Computed values

Within DFT-PBEsol, NiPt2IrSi4 (space group Pm, No. 6) is found to have a theoretical energy gap of 0.00 eV.